ωB97X-D3(BJ) run on gas-phase ligand-exchange reaction PtF₆ + SiH₃N(CH₃)₂ → Pt(N(CH₃)₂)F₅ + SiH₃F (remark: spin-contaminated; a species has a lower, rearranged form) finished: Pt-N distance (new bond in the first product) = 1.91 Å, Pt-N Mayer bond order (new bond in the first product) = 0.96, Hirshfeld charge on the Pt in the first product = 0.86 e